DFT results

Q: What does DFT-HSE06 give for Na2Se4SiZn(1 0 0) [I-4, no. 82] (16.6 Å film)?
A: The calculated direct band gap is 3.263 eV.

Task: estimate the HSE03 result for the (1 0 0) surface plane of cesium tetrafluoroantimonate(III) [C2, no. 5] (15.1 Å film).
Answer: calculated direct band gap 5.485 eV